Simulation summary

electron-impact ion-pair formation from gas-phase AlH2(SiH3) giving AlH(SiH3)⁺ and H⁻ | r2SCAN-D4//ωB97X-D3(BJ) (remark: not checked against measurements) | thermochemical threshold energy at 0 K: 9.44 eV
reaction CoFCl(g) + e⁻ → CoCl(g) + F⁻(g) | CCSD(T)//ωB97X-D3(BJ) (remark: not checked against measurements; spin-contaminated) | thermochemical threshold energy at 0 K: 1.98 eV
the gas-phase dissociative ionization e⁻ + AlMe(PH3) → AlMe⁺ + PH3 + 2 e⁻ | ωB97M-V//ωB97X-D3(BJ) (remark: not checked against measurements) | thermochemical threshold energy at 0 K: 7.82 eV
gas-phase dissociative ionization e⁻ + InMeF(dmp) → InMeF + dmp⁺ (rearranged) + 2 e⁻, dmp: 3-dimethylaminopropyl | r2SCAN-D4//ωB97X-D3(BJ) (remark: not checked against measurements) | thermochemical threshold energy at 0 K: 8.16 eV
dissociative (e,2e) reaction of gas-phase RuCl2Br leading to neutral RuCl2 and the Br⁺ ion | ωB97M-V//ωB97X-D3(BJ) (remark: not checked against measurements) | thermochemical threshold energy at 0 K: 13.45 eV
dissociative (e,2e) reaction of gas-phase OsOF2 leading to neutral OsOF and the F⁺ ion | B2GP-PLYP-D3(BJ)//ωB97X-D3(BJ) (remark: not checked against measurements) | thermochemical threshold energy at 0 K: 22.14 eV
gas-phase dissociative electron attachment e⁻ + ZrCl3(OiPr) → ZrCl3 + OiPr⁻ | r2SCAN-D4//ωB97X-D3(BJ) (remark: not checked against measurements) | thermochemical threshold energy at 0 K: 3.28 eV
electron-impact ion-pair formation from gas-phase MoF3(NH2) giving MoF2(NH2)⁺ and F⁻ | B2GP-PLYP-D3(BJ)//ωB97X-D3(BJ) (remark: not checked against measurements) | thermochemical threshold energy at 0 K: 9.62 eV
gas-phase dissociative ionization e⁻ + SnH3(NHMe) → SnH2(NHMe)⁺ + H + 2 e⁻ | r2SCAN-D4//ωB97X-D3(BJ) (remark: not checked against measurements) | thermochemical threshold energy at 0 K: 9.71 eV
the gas-phase dissociative electron attachment e⁻ + Zr(NMe2) → Zr⁻ + NMe2 | B2GP-PLYP-D3(BJ)//ωB97X-D3(BJ) (remark: not checked against measurements; a ground state's spin is unsure; an atom's spin-orbit lowering may be too small) | thermochemical threshold energy at 0 K: 3.35 eV
electron-impact ion-pair formation from gas-phase Si(SiH3)Cl giving Si(SiH3)⁺ and Cl⁻ | CCSD(T)//ωB97X-D3(BJ) (remark: not checked against measurements) | thermochemical threshold energy at 0 K: 8.39 eV
the gas-phase dissociative electron attachment e⁻ + FeI2(CO)2 → FeI2(CO)⁻ + CO | PBE0-D3(BJ)//ωB97X-D3(BJ) (remark: not checked against measurements; a ground state's spin is unsure) | thermochemical threshold energy at 0 K: -2.14 eV
the gas-phase dissociative electron attachment e⁻ + SiH(OMe) → SiH⁻ + OCH3 | CCSD(T)//ωB97X-D3(BJ) (remark: not checked against measurements) | thermochemical threshold energy at 0 K: 3.43 eV
reaction CClBr3(g) + e⁻ → CBr3(g) + Cl⁻(g) | r2SCAN-D4//ωB97X-D3(BJ) (remark: not checked against measurements) | thermochemical threshold energy at 0 K: -0.85 eV
the gas-phase ion-pair formation e⁻ + GaCl2(NMe3) → GaCl(NMe3)⁺ + Cl⁻ + e⁻ | r2SCAN-D4//ωB97X-D3(BJ) (remark: not checked against measurements) | thermochemical threshold energy at 0 K: 6.82 eV
S-loss channel forming CH2⁻ in DEA to gaseous H2CS | ωB97M-V//ωB97X-D3(BJ) (remark: not checked against measurements) | thermochemical threshold energy at 0 K: 5.01 eV
YCl2⁺ + SH + 2e⁻ channel in electron ionization of gas-phase YCl2(SH) | r2SCAN-D4//ωB97X-D3(BJ) (remark: not checked against measurements) | thermochemical threshold energy at 0 K: 10.52 eV
gas-phase dissociative electron attachment e⁻ + tmeda → (CH3)2NCH2CH2N(CH2)CH3⁻ + H, parent molecule: tetramethylethylenediamine | CCSD(T)//ωB97X-D3(BJ) (remark: not checked against measurements) | thermochemical threshold energy at 0 K: 3.97 eV
the gas-phase dissociative ionization e⁻ + GaCl2(AsH3) → GaCl(AsH3) + Cl⁺ + 2 e⁻ | r2SCAN-D4//ωB97X-D3(BJ) (remark: not checked against measurements) | thermochemical threshold energy at 0 K: 15.54 eV
gas-phase ion-pair formation e⁻ + WO2(OEt)2 → WO(OEt)2⁺ + O⁻ + e⁻ | B2GP-PLYP-D3(BJ)//ωB97X-D3(BJ) (remark: not checked against measurements) | thermochemical threshold energy at 0 K: 12.68 eV
gas-phase ion-pair formation e⁻ + Cu(acac)(CNMe) → Cu(acac)⁺ + CNMe⁻ (as loosely held pieces) + e⁻, CNMe: methyl isocyanide, acac: acetylacetonato | PBE0-D3(BJ)//ωB97X-D3(BJ) (remark: not checked against measurements; the double hybrid and the other functionals disagree) | thermochemical threshold energy at 0 K: 9.66 eV
the gas-phase ion-pair formation e⁻ + n-C3F7 → C2F5⁺ + CF2⁻ + e⁻, parent molecule: heptafluoropropyl radical | r2SCAN-D4//ωB97X-D3(BJ) (remark: not checked against measurements) | thermochemical threshold energy at 0 K: 11.30 eV
the gas-phase dissociative electron attachment e⁻ + TeCl → Te + Cl⁻ | ωB97M-V//ωB97X-D3(BJ) (remark: not checked against measurements) | thermochemical threshold energy at 0 K: -0.93 eV
gas-phase dissociative ionization e⁻ + C2HF3 → CF2=CH⁺ + F + 2 e⁻, parent molecule: trifluoroethylene | r2SCAN-D4//ωB97X-D3(BJ) (remark: a ground state's spin is unsure) | thermochemical threshold energy at 0 K: 15.03 eV
gas-phase dissociative ionization e⁻ + HfPh(OMe)3 → HfPh(OMe)2⁺ (rearranged) + OCH3 + 2 e⁻ | B2GP-PLYP-D3(BJ)//ωB97X-D3(BJ) (remark: not checked against measurements) | thermochemical threshold energy at 0 K: 11.01 eV
gas-phase dissociative electron attachment e⁻ + SiMe3(SH) → SiMe2(SH)⁻ + CH3 | CCSD(T)//ωB97X-D3(BJ) (remark: not checked against measurements) | thermochemical threshold energy at 0 K: 2.42 eV
the gas-phase dissociative ionization e⁻ + Zr(O)H → ZrO + H⁺ + 2 e⁻ | ωB97M-V//ωB97X-D3(BJ) (remark: not checked against measurements; a ground state's spin is unsure; spin-contaminated) | thermochemical threshold energy at 0 K: 16.22 eV
electron-induced breakup of a free Ir(C2H4) molecule into atomic iridium, the C2H4⁺ cation and 2 outgoing electrons | r2SCAN-D4//ωB97X-D3(BJ) (remark: not checked against measurements; includes a large, rough spin-orbit shift) | thermochemical threshold energy at 0 K: 12.38 eV
gas-phase ion-pair formation e⁻ + In(NMe2)2 → In(NMe2)⁺ + NMe2⁻ + e⁻ | B2GP-PLYP-D3(BJ)//ωB97X-D3(BJ) (remark: not checked against measurements) | thermochemical threshold energy at 0 K: 6.99 eV
dissociative (e,2e) reaction of gas-phase AlH3(PH3) leading to neutral AlH2(PH3) and the H⁺ ion | r2SCAN-D4//ωB97X-D3(BJ) (remark: not checked against measurements) | thermochemical threshold energy at 0 K: 16.97 eV
gas-phase dissociative electron attachment e⁻ + 2-C4F8 → CF3CFCF + CF3⁻, parent molecule: (E)-octafluoro-2-butene | B2GP-PLYP-D3(BJ)//ωB97X-D3(BJ) (remark: not checked against measurements) | thermochemical threshold energy at 0 K: 2.69 eV
reaction SnClI3(g) + e⁻ → SnClI2(g) + I⁻(g) | B2GP-PLYP-D3(BJ)//ωB97X-D3(BJ) (remark: not checked against measurements) | thermochemical threshold energy at 0 K: -0.58 eV